PBE0-D3(BJ)//ωB97X-D3(BJ) run on the gas-phase dissociation [LiF]2 → LiF + LiF (remark: not checked against measurements) finished: energy required to break the bond at T = 0 K = 2.58 eV
ωB97M-V//ωB97X-D3(BJ) run on the gas-phase dissociation BMe2(OEt) → BMe(OEt) + CH3 (remark: not checked against measurements) finished: energy required to break the bond at T = 0 K = 4.44 eV
r2SCAN-D4//ωB97X-D3(BJ) run on gas-phase dissociation WF5(OtBu) → WF4(OtBu) + F (remark: not checked against measurements) finished: energy required to break the bond at T = 0 K = 5.45 eV
CCSD(T)//ωB97X-D3(BJ) run on gas-phase dissociation SiMe2I2 → SiMe2I + I (remark: not checked against measurements) finished: energy required to break the bond at T = 0 K = 3.24 eV
r2SCAN-D4//ωB97X-D3(BJ) run on gas-phase dissociation iPrCpH → iPrCp + H, parent molecule: 1-isopropylcyclopentadiene (remark: not checked against measurements) finished: energy required to break the bond at T = 0 K = 3.20 eV
r2SCAN-D4//ωB97X-D3(BJ) run on the gas-phase dissociation thiophene → C4H3S (SMILES [c]1ccsc1) + H (remark: not checked against measurements) finished: energy required to break the bond at T = 0 K = 4.71 eV
PBE0-D3(BJ)//ωB97X-D3(BJ) run on gas-phase dissociation ZnEtBr → ZnBr + C2H5 (remark: not checked against measurements) finished: energy required to break the bond at T = 0 K = 2.76 eV
r2SCAN-D4//ωB97X-D3(BJ) run on vapor-phase In(CF3)3 splitting into neutral In(CF3)2 and CF3 fragments (remark: not checked against measurements) finished: energy required to break the bond at T = 0 K = 2.17 eV
PBE0-D3(BJ)//ωB97X-D3(BJ) run on vapor-phase Zr(SH) splitting into one zirconium atom and SH (remark: not checked against measurements; a ground state's spin is unsure; an atom's spin-orbit lowering may be too small; the neutral has a lower form) finished: energy required to break the bond at T = 0 K = 3.86 eV
CCSD(T)//ωB97X-D3(BJ) run on the gas-phase dissociation AlCl2(NC4H8) → AlCl(NC4H8) + Cl, ligand: pyrrolidino (remark: not checked against measurements) finished: energy required to break the bond at T = 0 K = 5.11 eV
PBE0-D3(BJ)//ωB97X-D3(BJ) run on the gas-phase dissociation Ir(hfac)(CO) → Ir(hfac) + CO, hfac: hexafluoroacetylacetonato (remark: not checked against measurements) finished: energy required to break the bond at T = 0 K = 3.13 eV
r2SCAN-D4//ωB97X-D3(BJ) run on gas-phase bond fission of AsCl2Br yielding AsClBr + Cl (remark: not checked against measurements) finished: energy required to break the bond at T = 0 K = 3.14 eV